Simulation summary

We ran r2SCAN on a (100)-oriented slab of SrAu5Zn (about 11 Å thick, with Ag for the outermost Au) and found that its density of states within about 0.2 eV of the Fermi energy is 0.319 states/eV per atom. When a Ta4W(100) slab in I4/m (7.3 Å film) is calculated with LDA, the density of states within about 0.2 eV of the Fermi energy is 0.989 states/eV per atom.